Simulation summary

According to r2SCAN with HSE06 band edges, a substitutional lanthanum impurity at the strontium site (La<sub>Sr</sub>) in orthorhombic SrZrO<sub>3</sub> (Pnma) (remark: further charges may be stable) has a zero phonon line (hole capture at charge 0) of 5.15 eV, a mean phonon energy (hole capture at charge 0) of 66 meV and an emission peak if radiative (hole capture at charge 0) of 4.41 eV.

According to DD-RSH-CAM, substitutional iridium (Ir<sub>C</sub>) in cubic diamond (C) has a transition level above valence band (+1/0) of 3.37 eV and a transition level below conduction band (+1/0) of 2.20 eV.

According to r2SCAN with HSE06 band edges, a missing germanium atom (v<sub>Ge</sub>) in BeGeN<sub>2</sub> (Pna2<sub>1</sub>) (remark: further charges may be stable) has a unpaired electrons (charge -3) of 1 and a unpaired electrons (charge -4) of 0.00.

According to r2SCAN with HSE06 band edges, a substitutional oxygen impurity at the phosphorus site (O<sub>P</sub>) in CdSiAsP (I2<sub>1</sub>2<sub>1</sub>2<sub>1</sub>) (remark: further charges may be stable) has a zero phonon line (hole capture at charge -1) of 1.27 eV, a relaxation energy (hole capture at charge -1) of 0.71 eV, a mean phonon energy (hole capture at charge -1) of 16 meV, a lower bound on the Huang Rhys factor (hole capture at charge -1) of 44.8, a classical barrier to nonradiative capture (hole capture at charge -1) of 0.11 eV and an emission peak if radiative (hole capture at charge -1) of 0.55 eV.

According to HSE06, Hf on Al's site next to N on O's site in alpha-Al2O3 (R-3c) (remark: Hf_Al–N_O(+4) may not be converged) has a binding energy (positive if they attract) (Hf_Al(+1) + N_O(+3) → Hf_Al–N_O(+4)) of -1.27 eV.

According to HSE06, the (010) surface of Sr3O2(AsO4) (Cmc21) (ending in 2 O over O, As and 2 Sr, from the bulk band edges) has an electron affinity of 3.94 eV.

At the r2SCAN with HSE06 band edges level, a missing strontium atom (v<sub>Sr</sub>) in SrGa<sub>2</sub>Si<sub>2</sub>O<sub>8</sub> (P2<sub>1</sub>/c) (in the growth limit that most favours this defect) (remark: further charges may be stable) shows a formation energy with Fermi level at valence band top (charge -1) of 6.25 eV and a formation energy with Fermi level at valence band top (charge -2) of 8.69 eV.

According to r2SCAN with HSE06 band edges, F on O's site in Ca2MgWO6 (P21/c) (site 4e at 0.26 0.72 0.45) (remark: further charges may be stable) has a transition level above valence band (+1/0) of 3.79 eV and a transition level below conduction band (+1/0) of 1.05 eV.

According to HSE06, MnSn(BO<sub>3</sub>)<sub>2</sub> (0001) (R-3) (top layer a half layer of Mn, then BO<sub>3</sub>, from the bulk band edges) has an ionization potential of 5.61 eV.

According to r2SCAN+rVV10, C12H8CoN2O6 (C2/c) has an exfoliation energy of 25.7 meV/Å², an exfoliation energy of 47 meV/atom, a layer ionisation energy of 4.20 eV and a layer electron affinity of 3.50 eV.

According to r2SCAN, an electron trapped by its own lattice distortion in ordered Ge<sub>0.3125</sub>Si<sub>0.6875</sub> (Cm) (remark: no self-trapped carrier was found) has a trapping energy of 0.00 eV.

At the r2SCAN level, a statistically disordered mixed crystal of MnNi<sub>0.25</sub>Co<sub>0.75</sub>Si (Pnma) shows a mean nearest neighbour distances (Co–Si) of 2.25 Å and a mean nearest neighbour distances (Ni–Si) of 2.27 Å.